Within ωB97M-V/C-PCM//B3LYP-D4 with no outer waters and a literature proton hydration energy, the acid dissociation C₆H₁₀N₃O₂⁺ ⇌ C₆H₉N₃O₂ + H⁺ in water (ligand, in any protonation state: L-histidinate) (remark: the same calculation in ωB97M-V/SMD missed its lab check) is found to have a −log K_a at 25 °C of 3.1.
atomic F adsorbed on fluorinated rutile SnO2(110), with 4.7 terminal F and 4.7 bridging F per nm² (coverage 0.78 per nm²) was studied in ωB97M-V//r2SCAN+rVV10 (remark: not checked against measurements; depends on the slab's thickness), where its adsorption energy (negative if bound) equals -0.11 eV and its adsorption energy per half F₂ molecule consumed, free F₂ as reference equals 0.70 eV.
the ligand substitution [Sc(H₂O)₇]³⁺ + H₂PO₄⁻ → [Sc(H₂PO₄)(H₂O)₅]²⁺ + 2 H₂O in water (ligand, in any protonation state: phosphate) was studied in PBE0-D3(BJ)/SMD//B3LYP-D4 with no outer waters (remark: the same calculation in ωB97M-V/SMD missed its lab check; the method's mean absolute error on like measurements is 8.8 log units), where its log10 of the stability constant at 25 °C equals 12.9.
Within rev-vdW-DF2, Al(CH3)Cp adsorbed on Al/Rh-terminated RhAl(110) is found to have a Bader net charge Q_ads of 0.23 e, a work function shift on adsorption at 1 adsorbate per 1.01 nm² of -0.80 eV and a harmonic ν_max of the adsorbate of 3092 cm^-1.
Within HSE06 ΔSCF on r2SCAN+rVV10 geometries, a Cl atom (bonded to Mo; one of 2 alike) of intact adsorbed MoO2Cl2 on AlN(0001) with 75% NH₂ and 25% NH₃ on the top-layer Al sites (coverage 1.00 per nm²) (remark: not checked against measurements; the slab has an unscreened polarization field; less sure, as electrons probably drifted into a level that the hole pulls down) is found to have a Cl 2p3/2 BE shift (reference: Cl attached to Mo in MoO₂Cl₂ vapor) of -3.64 eV.
Within r2SCAN+rVV10, HfO₂ in the polar orthorhombic Pca2_1 phase ((001) film at +2% biaxial strain, lowest unconstrained path found for polarization reversal in 32 formula units) is found to have a volume per cation site (TS) of 34.47 Å³ and a computed energy band gap (at the transition state) of 5.07 eV.
Hg₄Pt (Im3̄m, no. 229) (r2SCAN structure) was studied in LAK, where its average carrier speed at the Fermi level equals 7.91 ×10⁵ m/s.
gaseous IrCp(NMe3) (name: (cyclopentadienyl)(trimethylamine)iridium) was studied in binary-encounter-Bethe (BEB) theory on Hartree-Fock orbitals with an ωB97M-V threshold (remark: not checked against measurements; Hartree-Fock's electronic state may differ from DFT's), where its ⟨σ_ion v⟩ for Maxwellian electrons at kT_e = 2 eV equals 3.4e-15 m³/s, its ⟨σ_ion v⟩ for Maxwellian electrons at kT_e = 3 eV equals 1.4e-14 m³/s, its ⟨σ_ion v⟩ for Maxwellian electrons at kT_e = 5 eV equals 6e-14 m³/s and its ⟨σ_ion v⟩ for Maxwellian electrons at kT_e = 10 eV equals 2.4e-13 m³/s.